First-principles data

HSE06 hybrid DFT gives gadolinium-doped wurtzite AlN (8.33% of cation sites) (stress-free, one quasi-random Al44Gd4N48 cell) (remark: the same calculation in r2SCAN+rVV10 missed its lab check) a thickness-extensional coupling factor squared, k_t² of 8.2 %. GGA-PBEsol gives lanthanum-doped wurtzite AlN (8.33% of cation sites) ((0001) film at +2% biaxial strain, one quasi-random Al44La4N48 cell) (remark: the same calculation in r2SCAN+rVV10 missed its lab check) a thickness-extensional coupling factor squared, k_t² of 12.4 %. r2SCAN meta-GGA gives wz-AlN:B (25 at.% of cations) with B in unbroken [0001] columns (stress-free, Al36B12N48 cell) (remark: the same calculation in r2SCAN+rVV10 missed its lab check) a thickness-extensional coupling factor squared, k_t² of 3.6 %. GGA-PBEsol gives wurtzite AlN (stress-free) (remark: the same calculation in r2SCAN+rVV10 missed its lab check) a thickness-extensional coupling factor squared, k_t² of 7.6 %. HSE06 hybrid DFT predicts that wurtzite Al₀.₆₇Sc₀.₃₃N in which Zn replaces 4.17% of the cations and O replaces 4.17% of the anions (stress-free, one quasi-random Al30Sc16Zn2N46O2 cell) (remark: the same calculation in r2SCAN+rVV10 missed its lab check) has a thickness-extensional coupling factor squared, k_t² of 26.3 %. DFT-LDA gives wurtzite GaN with In on 33.3% of the cation sites ((0001) film at +2% biaxial strain, one quasi-random Ga32In16N48 cell) (remark: not checked against measurements) a thickness-extensional coupling factor squared, k_t² of 4.5 %. HSE06 hybrid DFT predicts that erbium-doped wurtzite AlN (50% of cation sites) (stress-free, one quasi-random Al24Er24N48 cell) (remark: the same calculation in r2SCAN+rVV10 missed its lab check) has a thickness-extensional coupling factor squared, k_t² of 23.0 %. r2SCAN meta-GGA gives wurtzite Al0.67Sc0.33N with Ti on 18.8% of the cation sites and compensating vacancies on 6.25% of the cation sites (stress-free, one quasi-random Al20Sc16Ti9N48 cell) (remark: the same calculation in r2SCAN+rVV10 missed its lab check) a thickness-extensional coupling factor squared, k_t² of 46.5 %. r2SCAN meta-GGA gives wurtzite Al0.75Sc0.25N with O on 12.5% of the anion sites and compensating vacancies on 4.17% of the cation sites (stress-free, one quasi-random Al34Sc12N42O6 cell) (remark: the same calculation in r2SCAN+rVV10 missed its lab check) a thickness-extensional coupling factor squared, k_t² of 13.2 %. HSE06 hybrid DFT predicts that Sc-doped wurtzite AlN with Sc on 33.3% of cation sites, confined to alternate (0001) planes (stress-free, Al32Sc16N48 cell) (remark: the same calculation in r2SCAN+rVV10 missed its lab check) has a thickness-extensional coupling factor squared, k_t² of 14.1 %. r2SCAN meta-GGA gives O-doped wurtzite Al₀.₇₅Sc₀.₂₅N with O on 6.25% of anion sites and charge-compensating vacancies on 2.08% of cation sites ((0001) film at -3% biaxial strain, one quasi-random Al35Sc12N45O3 cell) (remark: the same calculation in r2SCAN+rVV10 missed its lab check) a thickness-extensional coupling factor squared, k_t² of 5.1 %. DFT-LDA predicts that wurtzite AlN alloyed with Zn and Zr at 25% and 25% of the cation sites, respectively (stress-free, one quasi-random Al24Zn12Zr12N48 cell) (remark: the same calculation in r2SCAN+rVV10 missed its lab check) has a thickness-extensional coupling factor squared, k_t² of 19.7 %. r2SCAN+rVV10 gives erbium-doped wurtzite GaN (50% of cation sites) (stress-free, one quasi-random Ga24Er24N48 cell) (remark: not checked against measurements) a thickness-extensional coupling factor squared, k_t² of 20.3 %. HSE06 hybrid DFT gives wurtzite AlN alloyed with Sr and Zr at 25% and 25% of the cation sites, respectively (stress-free, one quasi-random Al24Sr12Zr12N48 cell) (remark: the same calculation in r2SCAN+rVV10 missed its lab check) a thickness-extensional coupling factor squared, k_t² of 15.0 %. GGA-PBEsol predicts that lanthanum-doped wurtzite Al₀.₇₅Sc₀.₂₅N (16.7% of cation sites) ((0001) film at +1% biaxial strain, one quasi-random Al28Sc12La8N48 cell) (remark: the same calculation in r2SCAN+rVV10 missed its lab check) has a thickness-extensional coupling factor squared, k_t² of 17.7 %. r2SCAN meta-GGA predicts that wurtzite AlN alloyed with Zn and Ge at 4.17% and 4.17% of the cation sites, respectively (stress-free, one quasi-random Al44Zn2Ge2N48 cell) (remark: the same calculation in r2SCAN+rVV10 missed its lab check) has a thickness-extensional coupling factor squared, k_t² of 5.7 %. r2SCAN+rVV10 predicts that calcium-doped wurtzite ZnO (33.3% of cation sites) (stress-free, one quasi-random Zn32Ca16O48 cell) (remark: not checked against measurements) has a thickness-extensional coupling factor squared, k_t² of 23.5 %. r2SCAN meta-GGA gives gadolinium-doped wurtzite AlN (8.33% of cation sites) ((0001) film at -2% biaxial strain, one quasi-random Al44Gd4N48 cell) (remark: the same calculation in r2SCAN+rVV10 missed its lab check) a thickness-extensional coupling factor squared, k_t² of 4.0 %. r2SCAN+rVV10 gives boron-doped wurtzite Ga₀.₇₅Sc₀.₂₅N (2.08% of cation sites) (stress-free, one quasi-random Ga35Sc12BN48 cell) (remark: not checked against measurements) a thickness-extensional coupling factor squared, k_t² of 7.2 %. r2SCAN+rVV10 gives wurtzite AlN with In on 33.3% of the cation sites ((0001) film at 0% biaxial strain, one quasi-random Al32In16N48 cell) (remark: this method missed its lab check) a thickness-extensional coupling factor squared, k_t² of 5.3 %. r2SCAN+rVV10 gives boron-doped wurtzite GaN (8.33% of cation sites) ((0001) film at +2% biaxial strain, one quasi-random Ga44B4N48 cell) (remark: not checked against measurements) a thickness-extensional coupling factor squared, k_t² of 2.3 %. DFT-LDA gives wurtzite Al0.67Sc0.33N with La on 8.33% of the cation sites (stress-free, one quasi-random Al28Sc16La4N48 cell) (remark: the same calculation in r2SCAN+rVV10 missed its lab check) a thickness-extensional coupling factor squared, k_t² of 19.7 %. HSE06 hybrid DFT predicts that wurtzite GaN alloyed with Be and Hf at 25% and 25% of the cation sites, respectively (stress-free, one quasi-random Ga24Be12Hf12N48 cell) (remark: not checked against measurements) has a thickness-extensional coupling factor squared, k_t² of 8.1 %. HSE06 hybrid DFT predicts that wurtzite Al0.75Sc0.25N with Ca on 4.17% of the cation sites and Hf on 4.17% of the cation sites (stress-free, one quasi-random Al32Sc12Hf2Ca2N48 cell) (remark: the same calculation in r2SCAN+rVV10 missed its lab check) has a thickness-extensional coupling factor squared, k_t² of 17.4 %.